Calculated properties

Compound  Symmetry  Case  Functional  Remark  Result
monoclinic hafnium dioxide  P2_1/c  nearest-neighbor N_O–N_O pair, O sites with 3 Hf ligands, mean bond length 2.08 Å, and 3 Hf ligands, mean bond length 2.08 Å, net spin moment 1 μB when the charge is +3 and 2 μB when it is +2, metastable geometry at charge +2  HSE06  it has rearranged away from the named sites; the host also self-traps holes; such values missed their lab check  emission width at 0 K (hole capture at charge +2) 0.59 eV
HfZrO4 (hafnium zirconate)  Pc  nearest-neighbor H_i–C_O pair, on the O sublattice with 2 Hf and 2 Zr neighbours, average bond length 2.19 Å, total magnetization 1 μB for q = 0 and 0 μB for q = -1, in a metastable structure at q = 0  HSE06  one charge is never the lowest (negative U); such values missed their lab check  emission width at 0 K (electron capture at charge 0) 0.52 eV